First-principles data

formula; space group; method; remark; formation energy [eV per atom]
BiAsSe3; P2_1/m; AM05; -; -0.23
Ru4PtCu3Al8; Amm2; DFT-PBEsol; -; -0.60
Ba2RuN2; I4/mmm; DFT (LDA); doubtful: it includes the strain energy of another functional's geometry; -0.54
Cu2CdSiSeS3; P1; DFT-r2SCAN; -; -0.58
HfReS2Se2; P-3m1; DFT (LDA); doubtful; -0.90
YCu2As2Te2O4; I4/mmm; SevenNet-l3i5 (machine-learned potential); doubtful: it includes the strain energy of another functional's geometry; -1.20
SnPtS2Te2; Imm2; DFT-HSE06; doubtful: it includes the strain energy of another functional's geometry; -0.31
La2Ru3CoGa4; P-4m2; DFT-PBEsol; -; -0.40
V3GeC; Cmcm; PET-OMAD-S (machine-learned potential); -; -0.55
FeCoB2; Amm2; SevenNet-0 (machine-learned potential); -; -0.41
MnAl6Sn2; P-62m; MACE-MPA-0 (machine-learned potential); -; -0.01
BaZn2O3; Immm; BLYP; doubtful: it includes the strain energy of another functional's geometry; -1.79